Simulation summary

antiparallel bilayer of MoGe2N4 in AbBcBbA AcCbCcA stacking, registry given bottom first, anions in caps
functional: HSE06-D3(BJ) on r2SCAN+rVV10 geometries
remark: not checked against measurements; sensitive to the layer spacing, which this method didn't relax
stacking energy relative to AbBcBbA BaAcAaB: 130.12 meV per unit cell

W on Si's site near the interface of SiO2 on Si3N4, 1.2 Å into the amorphous SiO2 from interface 2, at a site bonded to 1 N + 3 O
functional: DFT-r2SCAN
remark: one site in one model; one charge is only metastable; the same calculation in HSE06 missed its lab check
(+2/+1) charge transition level above the VBM of amorphous Si3N4: -1.05 eV

adsorbed MoO2Cl2 on fluorinated monoclinic-phase ZrO2(001) with a bridging F density of 7.5 nm⁻², associative (non-dissociative) adsorption at 0.93 nm⁻²
functional: rev-vdW-DF2//r2SCAN+rVV10
remark: not checked against measurements
energy of adsorption, negative when adsorption is favorable: -1.64 eV

amorphous In-Ga-Zn oxide (In:Ga:Zn = 1:1:2), Ga atom (with a share of the trapped electrons; neighbours O at 1.86, 1.87 and 1.95 Å; nearest metal In at 2.58 Å; 2.98 Å from the defect) at interstitial H (charge -1; as a hydroxyl; nearest metals Zn at 2.5 Å, Ga at 2.5 Å, Zn at 2.6 Å, Ga at 2.7 Å and Zn at 2.8 Å)
functional: r2SCAN ΔSCF
remark: not checked against measurements; a learned potential made the glass; metals trap two of the electrons, and in HSE06 such forms are almost never as stable as charge +1; includes a lasting rearrangement of the glass; without the cell's charged background, about 0.2 eV higher per unit of positive charge
Ga 2p core-level binding energy shift relative to the Ga average in the defect-free film: -0.50 eV

ZrCl3(ads) → ZrCl2(ads) + Cl(ads) on Al-terminated D023-ZrAl3(110)
functional: r2SCAN+rVV10//rev-vdW-DF2
remark: this method puts whole depositions too far uphill
reaction energy with each species adsorbed separately: -0.21 eV

germanium-doped cubic SrTiO3 (space group Pm-3m), 12.5% Ti-site substitution, 2.1×10²¹ cm⁻³, regularly spaced neutral dopants, constrained to the pristine r2SCAN cell, no SO coupling
functional: LAK on r2SCAN geometries
remark: not checked against measurements
dopant-induced VB edge shift (host-core reference): 0.029 eV
VBM spectral weight: 100 %
fraction of the valence band edge state on germanium: 0.0 %
ΔEC on doping (host-core aligned): 0.058 eV
Bloch character retained by the conduction band edge: 68 %
Ge character at the bottom of the conduction band: 0.0 %

solution-phase equilibrium [Pd(C5H7O2)(H2O)2]⁺ ⇄ [Pd(C5H7O2)(OH)(H2O)] + H⁺ (solvent: water), ligand, in any protonation state: acetylacetonate
functional: ωB97M-V/SMD//B3LYP-D4 with 12 explicit outer waters plus a DLPNO-CCSD(T) correction found without them
remark: the same calculation in ωB97M-V/SMD missed its lab check; the method's mean absolute error on like measurements is 1.9 log units
−log Ka at 25 °C: 7.3

amorphous Si44O66 cell representing SiOₓ at x = 1.5, reaction Si-Si + HCl → Si-Cl + H-Si of one molecule with one Si-Si bond, representative site, bond length 2.31 Å, first shell of attacked Si: 1 O + 3 Si, first shell of leaving Si: 3 O + 1 Si at 105°, 111°, 116° to the bond
functional: r2SCAN+rVV10
remark: this method missed its lab check on reaction energies; the glass is a bond-switching model
product-state energy with the free molecule plus empty glass as the zero of energy (negative = more stable): 0.07 eV

pristine (001) facet of C54-type TiSi2, surface Ti atom (bonded to 8 Si, and to N of the adsorbate; 0.1 Å above the adsorbate-free surface's top heavy atom; one of 2 alike) beside reacted TiCp(NMe2)3 (split into C6H18N3Ti (on Si and Ti) and C5H5 (on Ti)), at a coverage of 0.64/nm²
functional: r2SCAN ΔSCF on r2SCAN+rVV10 geometries
remark: its lab check passed, but had no case like this; the thin slab distorts; the surface is metastable, as it has a lower form; other products may be lower
Ti 2p3/2 relative binding energy (substrate line set to zero): 0.74 eV
initial-state contribution to the Ti 2p3/2 core-level shift relative to the substrate peak: 1.07 eV
final-state (screening) contribution to the Ti 2p3/2 binding energy shift from the substrate line: -0.33 eV

cubic ordered Ga0.75Al0.25P [P-43m, No. 215], Ni incorporated on the Al sublattice, chemically ordered alloy, growth conditions giving the lowest formation energy, Δμ(Ni) = -0.66 eV, Δμ(Al) = -1.19 eV with respect to elemental Ni and Al
functional: r2SCAN with HSE06 band edges
remark: not checked against measurements
defect formation energy ΔHD,q (q = +2, EF = EV): 2.12 eV
defect formation energy ΔHD,q (q = 0, EF = EV): 1.67 eV
defect formation energy ΔHD,q (q = -1, EF = EV): 2.57 eV
defect formation energy ΔHD,q (q = -2, EF = EV): 4.19 eV
defect formation energy with EF halfway between the VBM and CBM: 1.42 eV

4H-carborundum [P6_3mc, No. 186], Sc incorporated on the C sublattice, 4H polytype, Sc on the hexagonal C site and relaxed off it, q = +3, 2 unpaired electrons, resembling an interstitial next to a vacancy
functional: HSE06 (partly with r2SCAN force constants) + T-matrix
remark: not checked against measurements; the defect's scattering is probably a little low; a charged defect's resonance can depend on the cell's size; leaves out scattering by the defect's spin or reorientation; from a small supercell, whose images affect the defect strongly
f_res,min from the phonon scattering phase shifts, sharp or broad resonance: 4.7 THz

the reaction BHN(C(CH3)(NCH3))(CH3)* → Me-amd* + BH* on Co(0001), Me-amd: N,N'-dimethylacetamidinate
functional: optB88-vdW//rev-vdW-DF2
remark: not checked against measurements
reaction energy with each species adsorbed separately: 0.50 eV

the reaction 1/2 [NiCl2]2(g) → Ni(s) + Cl2(g)
functional: optB88-vdW//rev-vdW-DF2
remark: this method missed its lab check, putting depositions too far uphill
electronic reaction energy ΔEr: 0.93 eV
Gibbs free energy change at 200 °C for gaseous reactants and products each at 1 bar: 0.80 eV
Gibbs free energy change at 300 °C for gaseous reactants and products each at 1 bar: 0.78 eV
Gibbs free energy change at 400 °C for gaseous reactants and products each at 1 bar: 0.75 eV

WS2, recoiling W atom, 2H polytype, bonded to 6 S, 150-atom cell at 0 K, at r2SCAN+rVV10's lattice, kicked about 3° off [0001], 48° from pointing at a bonded neighbour, on a line that passes 0.2 Å from the S atom 4.7 Å ahead, one trajectory after a recoil of 15.7 eV
functional: r2SCAN molecular dynamics
potential energy relative to the perfect crystal at 93.67 fs: 12.01 eV
potential energy relative to the perfect crystal at 141.45 fs: 11.95 eV
potential energy relative to the perfect crystal at 209.66 fs: 12.03 eV
potential energy relative to the perfect crystal at 314.23 fs: 11.72 eV
potential energy relative to the perfect crystal at 473.35 fs: 10.57 eV

zircon-type ZrSiO4, pair made of F incorporated on the O sublattice and an O-site vacancy, charge -2, spin 1/2, about Cs symmetry, nucleus: Zr with 7 O at 2.23 to 2.79 Å and 1 Si at 2.52 Å, with the most spin
functional: DFT-HSE06
∫(ρ↑ − ρ↓) dV over the atom's Voronoi cell: 0.545 electrons
s contribution to the site's PAW-sphere spin magnetisation: 0.035 electrons
local p-channel spin population (PAW-sphere projection): 0.002 electrons
d-orbital spin population in the atom's PAW sphere: 0.356 electrons
atomic f spin population ρf (PAW sphere): 0.001 electrons

pristine Ir(111), band of the Ta-Cl stretch of Cl bonded to Ta (one mode per cell) at the reacting site after the step TaCl5 → TaCl4* + Cl*, simulation cell of 1.0 nm²
functional: DFT-PBEsol
remark: the product may have lower forms
average length of the stretching bonds: 2.289 Å

bare Ta(110), reaction AlHMe2 → AlMe2* + H* (dissociative adsorption), 1.23 nm² cell
functional: rev-vdW-DF2//r2SCAN+rVV10
remark: not checked against measurements
product energy referenced to the separated reactants: -2.85 eV

amorphous Ga-Zn oxide (Ga:Zn = 2:1), Ga atom (bonded to 4 O at 1.83 to 1.86 Å), defect-free, quenched sample 4
functional: r2SCAN with semicore states
remark: such values missed their lab check; a learned potential made the glass
C_Q (e²qQ/h) of ⁷¹Ga: -13.9 MHz

orthorhombic RhSi (rhodium monosilicide) [Pnma, No. 62], vacancy-mediated Ir diffusion, starting pair Ir_Si–V_Si, lowest pair with Ir at Rh's site, cell axes with b < a < c
functional: DFT-r2SCAN
remark: not checked against measurements; may not be converged with the cell's size; the host rearranges differently round the pair and the lone vacancy
solute–vacancy binding energy (positive = attractive): 0.72 eV

substrate-free Hf0.5Zr0.5O2 film with a thickness of 6 cation layers, cut parallel to the (100) plane of the polar Pca21 crystal, polar axis c, Hf and Zr in alternate planes, 1×2 cell, bare, doped with 1 Y for Hf and 1 interstitial H per 51 Å² cell, dopants in the second cation layer at the face with the lower vacuum level before doping
functional: one-shot HSE06 on r2SCAN+rVV10 orbitals and geometries
remark: not checked against measurements; includes a move of the H to the surface; the k-mesh can miss a band edge
IE at the face with the higher vacuum level in the undoped film: 8.36 eV
ionisation energy at the face with the lower vacuum level before doping: 6.67 eV
electron affinity of the surface that had the higher vacuum level before doping: 3.81 eV
electron affinity of the surface that had the lower vacuum level before doping: 2.12 eV
calculated VBM–CBM gap (counting any surface states): 4.5 eV

Be at the Σ3 (112)[1-10] symmetric tilt grain boundary in bcc Mo, most stable site, one solute atom per 0.73 nm²
functional: DFT-r2SCAN
minimum Be-Mo distance from the solute: 2.60 Å
Bader charge of the Be solute: 0.66 e
V_Voronoi of the Be solute: 15.3 Å3

amorphous In-Ga-Zn-O (In:Ga:Zn = 1:3:6), Zn atom (bonded to 4 O; 3.65 Å from the defect) at an O vacancy holding one H (charge +1; as H on metal; the missing O was bonded to 4 Zn; nearest metals Zn at 1.8 Å, Zn at 2.1 Å, Zn at 2.7 Å, Zn at 2.8 Å and Ga at 3.5 Å)
functional: DFT-r2SCAN
remark: not checked against measurements; a learned potential made the glass; without the cell's charged background, about 0.2 eV higher per unit of positive charge; with the core hole its sign may differ
Zn 1s binding energy shift in the initial-state approximation, relative to the Zn mean in the pristine film: -0.30 eV
initial-state chemical shift of the Zn 1s XPS binding energy from the same atom's defect-free value: -0.01 eV

decomposition of SiH3CH3* to SiH2CH3* + H* over Ni/Si-terminated NiSi(111) in the presence of preadsorbed atomic chlorine (6.9 atoms/nm²), A = 1.16 nm²
functional: rev-vdW-DF2
remark: not checked against measurements; the layer rearranges into a higher form than its reference, and a lower one may exist
reaction energy with each species adsorbed separately: -0.19 eV

loss of one Cl atom from adsorbed AlClI2 to the surface, forming AlI2* and Cl*, on Al-terminated NiAl(100)
functional: harmonic transition-state theory on RPBE//rev-vdW-DF2
remark: an adsorbate has partly split
log10 of the backward rate constant in site⁻¹ s⁻¹ at 300 °C and unit coverages: 8.2